First-principles data

We ran RPBE + transition-state theory with r2SCAN vibrations on hexagonal VSi2 [P6222] (0.2 at.% excess V) (remark: the same calculation in r2SCAN missed its lab check on diffusion in compounds; leaves out a mechanism that could be faster; a lower path may exist) and found that its activation energy for net-transport (non-tracer) diffusion of Si in the basal plane at 300 °C is 1.83 eV, its log10 D of Si (D in cm²/s, net transport, not tracer) at 100 °C, perpendicular to the c axis is -27.2, its log10 D of Si (D in cm²/s, net transport, not tracer) at 300 °C, perpendicular to the c axis is -18.6 and its log10 D of Si (D in cm²/s, net transport, not tracer) at 400 °C, perpendicular to the c axis is -16.2. When tetragonal Pt2Si [I4/mmm] (stoichiometric crystal) is calculated with r2SCAN + transition-state theory with r2SCAN vibrations (remark: this method missed its lab check on diffusion in compounds; a lower path may exist), the Arrhenius activation energy of the c-axis mass-transport diffusion coefficient of Si (not the tracer coefficient) at 300 °C is 3.71 eV, the log₁₀(D_c / cm² s⁻¹) for net Si transport at 100 °C (non-tracer) is -50.8, the log₁₀(D_c / cm² s⁻¹) for net Si transport at 300 °C (non-tracer) is -33.3, the log₁₀(D_c / cm² s⁻¹) for net Si transport at 400 °C (non-tracer) is -28.4, the pre-exponential factor of the net-transport (non-tracer) diffusion coefficient of Si along the c axis is 0.2 cm²/s and the activation volume of the non-tracer, net-transport diffusivity of Si in the [001] direction is 0.84 atomic volumes. When orthorhombic ZrSi [Cmcm] (0.2 at.% excess Si) is calculated with r2SCAN + transition-state theory with r2SCAN vibrations (remark: this method missed its lab check on diffusion in compounds; a lower path may exist), the Arrhenius activation energy of the c-axis mass-transport diffusion coefficient of Si (not the tracer coefficient) at 300 °C is 3.15 eV, the log₁₀(D_c / cm² s⁻¹) for net Si transport at 100 °C (non-tracer) is -48.5, the log₁₀(D_c / cm² s⁻¹) for net Si transport at 300 °C (non-tracer) is -33.7, the log₁₀(D_c / cm² s⁻¹) for net Si transport at 400 °C (non-tracer) is -29.5, the pre-exponential factor of the net-transport (non-tracer) diffusion coefficient of Si along the c axis is 1e-06 cm²/s and the activation volume of the non-tracer, net-transport diffusivity of Si in the [001] direction is 1.04 atomic volumes. We ran RPBE + transition-state theory with r2SCAN vibrations on orthorhombic Rh2Si [Pnma] (stoichiometric crystal) (remark: the same calculation in r2SCAN missed its lab check on diffusion in compounds; a lower path may exist) and found that its Arrhenius activation energy of the c-axis mass-transport diffusion coefficient of Si (not the tracer coefficient) at 300 °C is 3.76 eV, its log₁₀(D_c / cm² s⁻¹) for net Si transport at 100 °C (non-tracer) is -51.1, its log₁₀(D_c / cm² s⁻¹) for net Si transport at 300 °C (non-tracer) is -33.4 and its log₁₀(D_c / cm² s⁻¹) for net Si transport at 400 °C (non-tracer) is -28.4. When orthorhombic NiSi [Pnma] (0.2 at.% excess Ni) is calculated with r2SCAN + transition-state theory with r2SCAN vibrations (remark: this method missed its lab check on diffusion in compounds; a lower path may exist), the activation energy for net-transport (not tracer) diffusion of Si along the b axis at 300 °C is 1.39 eV, the log10 D_Si (cm²/s) at 100 °C, ∥ b, net transport, not tracer is -22.7, the log10 D_Si (cm²/s) at 300 °C, ∥ b, net transport, not tracer is -16.4, the log10 D_Si (cm²/s) at 400 °C, ∥ b, net transport, not tracer is -14.6, the D_0 of Si for net transport (not tracer), ∥ b is 6e-05 cm²/s and the b-axis diffusion activation volume of Si for net transport, not tracer diffusion is 0.73 atomic volumes. When orthorhombic HfSi2 [Cmcm] (stoichiometric crystal) is calculated with RPBE + transition-state theory with r2SCAN vibrations (remark: the same calculation in r2SCAN missed its lab check on diffusion in compounds; a lower path may exist), the activation energy for net-transport (not tracer) diffusion of Si along the b axis at 300 °C is 2.21 eV, the log10 D_Si (cm²/s) at 100 °C, ∥ b, net transport, not tracer is -31.0, the log10 D_Si (cm²/s) at 300 °C, ∥ b, net transport, not tracer is -20.6 and the log10 D_Si (cm²/s) at 400 °C, ∥ b, net transport, not tracer is -17.7. We ran RPBE + transition-state theory with r2SCAN vibrations on tetragonal Ta2Si [I4/mcm] (stoichiometric crystal) (remark: the same calculation in r2SCAN missed its lab check on diffusion in compounds; a lower path may exist) and found that its Arrhenius activation energy of the c-axis mass-transport diffusion coefficient of Si (not the tracer coefficient) at 300 °C is 3.71 eV, its log₁₀(D_c / cm² s⁻¹) for net Si transport at 100 °C (non-tracer) is -50.5, its log₁₀(D_c / cm² s⁻¹) for net Si transport at 300 °C (non-tracer) is -33.0 and its log₁₀(D_c / cm² s⁻¹) for net Si transport at 400 °C (non-tracer) is -28.1. When orthorhombic YSi [Cmcm] (stoichiometric crystal) is calculated with r2SCAN + transition-state theory with r2SCAN vibrations (remark: this method missed its lab check on diffusion in compounds; a lower path may exist), the activation energy for net-transport (not tracer) diffusion of Si along the b axis at 300 °C is 4.39 eV, the log10 D_Si (cm²/s) at 100 °C, ∥ b, net transport, not tracer is -58.7, the log10 D_Si (cm²/s) at 300 °C, ∥ b, net transport, not tracer is -37.9, the log10 D_Si (cm²/s) at 400 °C, ∥ b, net transport, not tracer is -32.2, the D_0 of Si for net transport (not tracer), ∥ b is 5 cm²/s and the b-axis diffusion activation volume of Si for net transport, not tracer diffusion is 0.21 atomic volumes. When orthorhombic IrSi [Pnma] (stoichiometric crystal) is calculated with PBEsol + transition-state theory with r2SCAN vibrations (remark: the same calculation in r2SCAN missed its lab check on diffusion in compounds; the perfect crystal would probably distort at 0 K; the crystal distorts easily, so it may depend on the cell; may not be converged with the cell's size; a lower path may exist), the activation energy for net-transport (not tracer) diffusion of Si along the b axis at 300 °C is 3.29 eV, the log10 D_Si (cm²/s) at 100 °C, ∥ b, net transport, not tracer is -47.5, the log10 D_Si (cm²/s) at 300 °C, ∥ b, net transport, not tracer is -32.0 and the log10 D_Si (cm²/s) at 400 °C, ∥ b, net transport, not tracer is -27.7. When RhSi [Pnma] (0.2 at.% excess Si) is calculated with PBEsol + transition-state theory with r2SCAN vibrations (remark: the same calculation in r2SCAN missed its lab check on diffusion in compounds; a lower path may exist), the activation energy for net-transport (not tracer) diffusion of Si along the b axis at 300 °C is 1.97 eV, the log10 D_Si (cm²/s) at 100 °C, ∥ b, net transport, not tracer is -29.3, the log10 D_Si (cm²/s) at 300 °C, ∥ b, net transport, not tracer is -20.1 and the log10 D_Si (cm²/s) at 400 °C, ∥ b, net transport, not tracer is -17.5. We ran r2SCAN + transition-state theory with r2SCAN vibrations on tetragonal Zr2Si [I4/mcm] (0.2 at.% excess Zr) (remark: this method missed its lab check on diffusion in compounds; a lower path may exist) and found that its activation energy for net-transport (non-tracer) diffusion of Si in the basal plane at 300 °C is 5.24 eV, its log10 D of Si (D in cm²/s, net transport, not tracer) at 100 °C, perpendicular to the c axis is -72.9, its log10 D of Si (D in cm²/s, net transport, not tracer) at 300 °C, perpendicular to the c axis is -48.1, its log10 D of Si (D in cm²/s, net transport, not tracer) at 400 °C, perpendicular to the c axis is -41.3, its frequency factor D_0 for net silicon transport perpendicular to the c axis (not tracer diffusion) is 0.01 cm²/s and its activation volume for Si diffusion perpendicular to the c axis, net transport rather than tracer is 0.76 atomic volumes. We ran r2SCAN + transition-state theory with r2SCAN vibrations on Ti5Si3 [P63/mcm] (stoichiometric crystal) (remark: this method missed its lab check on diffusion in compounds; a lower path may exist; uses lower magnetic states in which it wasn't relaxed) and found that its activation energy for net-transport (non-tracer) diffusion of Si in the basal plane at 300 °C is 6.21 eV, its log10 D of Si (D in cm²/s, net transport, not tracer) at 100 °C, perpendicular to the c axis is -81.6, its log10 D of Si (D in cm²/s, net transport, not tracer) at 300 °C, perpendicular to the c axis is -52.3, its log10 D of Si (D in cm²/s, net transport, not tracer) at 400 °C, perpendicular to the c axis is -44.2, its frequency factor D_0 for net silicon transport perpendicular to the c axis (not tracer diffusion) is 200 cm²/s and its activation volume for Si diffusion perpendicular to the c axis, net transport rather than tracer is 0.38 atomic volumes. When rhombohedral CaSi2 [R-3m] (stoichiometric crystal) is calculated with RPBE + transition-state theory with r2SCAN vibrations (remark: the same calculation in r2SCAN missed its lab check on diffusion in compounds; a lower path may exist), the activation energy for net-transport (non-tracer) diffusion of Si in the basal plane at 300 °C is 1.07 eV, the log10 D of Si (D in cm²/s, net transport, not tracer) at 100 °C, perpendicular to the c axis is -16.0, the log10 D of Si (D in cm²/s, net transport, not tracer) at 300 °C, perpendicular to the c axis is -11.0 and the log10 D of Si (D in cm²/s, net transport, not tracer) at 400 °C, perpendicular to the c axis is -9.6. When HfSi [Pnma] (0.2 at.% excess Hf) is calculated with PBEsol + transition-state theory with r2SCAN vibrations (remark: the same calculation in r2SCAN missed its lab check on diffusion in compounds; a lower path may exist), the activation energy for net-transport (not tracer) diffusion of Si along the b axis at 300 °C is 1.18 eV, the log10 D_Si (cm²/s) at 100 °C, ∥ b, net transport, not tracer is -19.3, the log10 D_Si (cm²/s) at 300 °C, ∥ b, net transport, not tracer is -13.8 and the log10 D_Si (cm²/s) at 400 °C, ∥ b, net transport, not tracer is -12.2. When cubic RuSi [Pm-3m] (0.2 at.% excess Ru) is calculated with RPBE + transition-state theory with r2SCAN vibrations (remark: the same calculation in r2SCAN missed its lab check on diffusion in compounds; a lower path may exist), the activation energy for net-transport (not tracer) diffusion of Si at 300 °C is 1.77 eV, the log10 of the mass-transport (non-tracer) diffusion coefficient of Si in cm²/s at 100 °C is -27.4, the log10 of the mass-transport (non-tracer) diffusion coefficient of Si in cm²/s at 300 °C is -19.0 and the log10 of the mass-transport (non-tracer) diffusion coefficient of Si in cm²/s at 400 °C is -16.7. When orthorhombic TiSi2 [Fddd] (stoichiometric crystal, with a the shortest axis and c the longest) is calculated with r2SCAN + transition-state theory with r2SCAN vibrations (remark: this method missed its lab check on diffusion in compounds; leaves out a mechanism that could be faster; a lower path may exist), the Arrhenius activation energy of the c-axis mass-transport diffusion coefficient of Si (not the tracer coefficient) at 300 °C is 2.73 eV, the log₁₀(D_c / cm² s⁻¹) for net Si transport at 100 °C (non-tracer) is -37.6, the log₁₀(D_c / cm² s⁻¹) for net Si transport at 300 °C (non-tracer) is -24.7, the log₁₀(D_c / cm² s⁻¹) for net Si transport at 400 °C (non-tracer) is -21.1, the pre-exponential factor of the net-transport (non-tracer) diffusion coefficient of Si along the c axis is 0.2 cm²/s and the activation volume of the non-tracer, net-transport diffusivity of Si in the [001] direction is 0.38 atomic volumes. When orthorhombic ScSi [Cmcm] (0.2 at.% excess Sc) is calculated with PBEsol + transition-state theory with r2SCAN vibrations (remark: the same calculation in r2SCAN missed its lab check on diffusion in compounds; a lower path may exist), the Arrhenius activation energy of the c-axis mass-transport diffusion coefficient of Si (not the tracer coefficient) at 300 °C is 1.13 eV, the log₁₀(D_c / cm² s⁻¹) for net Si transport at 100 °C (non-tracer) is -18.1, the log₁₀(D_c / cm² s⁻¹) for net Si transport at 300 °C (non-tracer) is -12.8 and the log₁₀(D_c / cm² s⁻¹) for net Si transport at 400 °C (non-tracer) is -11.3. We ran PBEsol + transition-state theory with r2SCAN vibrations on cubic CoSi [P213] (0.2 at.% excess Si) (remark: the same calculation in r2SCAN missed its lab check on diffusion in compounds; a lower path may exist) and found that its activation energy for net-transport (not tracer) diffusion of Si at 300 °C is 4.29 eV. We ran r2SCAN + transition-state theory with r2SCAN vibrations on orthorhombic Ni2Si [Pnma] (0.2 at.% excess Si) (remark: this method missed its lab check on diffusion in compounds; a lower path may exist) and found that its Arrhenius activation energy of the a-axis net-transport diffusion coefficient (not the tracer one) of Si at 300 °C is 1.11 eV, its log10 of the mass-transport (non-tracer) diffusion coefficient of Si along the a axis in cm²/s at 100 °C is -23.5, its log10 of the mass-transport (non-tracer) diffusion coefficient of Si along the a axis in cm²/s at 300 °C is -17.6, its log10 of the mass-transport (non-tracer) diffusion coefficient of Si along the a axis in cm²/s at 400 °C is -16.2, its a-axis diffusion prefactor D_0 for net transport of silicon, not tracer is 1e-08 cm²/s and its ΔV* for Si diffusion ∥ a (net transport, not tracer) is -0.76 atomic volumes. We ran r2SCAN + transition-state theory with r2SCAN vibrations on TiSi [Pnma] (stoichiometric crystal) (remark: this method missed its lab check on diffusion in compounds; leaves out a mechanism that could be faster; a lower path may exist) and found that its Arrhenius activation energy of the c-axis mass-transport diffusion coefficient of Si (not the tracer coefficient) at 300 °C is 5.23 eV, its log₁₀(D_c / cm² s⁻¹) for net Si transport at 100 °C (non-tracer) is -70.2, its log₁₀(D_c / cm² s⁻¹) for net Si transport at 300 °C (non-tracer) is -45.6, its log₁₀(D_c / cm² s⁻¹) for net Si transport at 400 °C (non-tracer) is -38.8, its pre-exponential factor of the net-transport (non-tracer) diffusion coefficient of Si along the c axis is 2 cm²/s and its activation volume of the non-tracer, net-transport diffusivity of Si in the [001] direction is 1.35 atomic volumes. We ran PBEsol + transition-state theory with r2SCAN vibrations on orthorhombic ZrSi2 [Cmcm] (stoichiometric crystal) (remark: the same calculation in r2SCAN missed its lab check on diffusion in compounds; a lower path may exist) and found that its Arrhenius activation energy of the a-axis net-transport diffusion coefficient (not the tracer one) of Si at 300 °C is 2.46 eV, its log10 of the mass-transport (non-tracer) diffusion coefficient of Si along the a axis in cm²/s at 100 °C is -34.0, its log10 of the mass-transport (non-tracer) diffusion coefficient of Si along the a axis in cm²/s at 300 °C is -22.4 and its log10 of the mass-transport (non-tracer) diffusion coefficient of Si along the a axis in cm²/s at 400 °C is -19.2. When hexagonal TaSi2 [P6222] (0.2 at.% excess Si) is calculated with r2SCAN + transition-state theory with r2SCAN vibrations (remark: this method missed its lab check on diffusion in compounds; a lower path may exist), the Arrhenius activation energy of the c-axis mass-transport diffusion coefficient of Si (not the tracer coefficient) at 300 °C is 3.68 eV, the log₁₀(D_c / cm² s⁻¹) for net Si transport at 100 °C (non-tracer) is -50.5, the log₁₀(D_c / cm² s⁻¹) for net Si transport at 300 °C (non-tracer) is -33.2, the log₁₀(D_c / cm² s⁻¹) for net Si transport at 400 °C (non-tracer) is -28.4, the pre-exponential factor of the net-transport (non-tracer) diffusion coefficient of Si along the c axis is 0.1 cm²/s and the activation volume of the non-tracer, net-transport diffusivity of Si in the [001] direction is -0.13 atomic volumes. We ran PBEsol + transition-state theory with r2SCAN vibrations on tetragonal Mo5Si3 [I4/mcm] (0.2 at.% excess Mo) (remark: the same calculation in r2SCAN missed its lab check on diffusion in compounds; a lower path may exist) and found that its Arrhenius activation energy of the c-axis mass-transport diffusion coefficient of Si (not the tracer coefficient) at 300 °C is 1.77 eV, its log₁₀(D_c / cm² s⁻¹) for net Si transport at 100 °C (non-tracer) is -27.6, its log₁₀(D_c / cm² s⁻¹) for net Si transport at 300 °C (non-tracer) is -19.3 and its log₁₀(D_c / cm² s⁻¹) for net Si transport at 400 °C (non-tracer) is -17.0.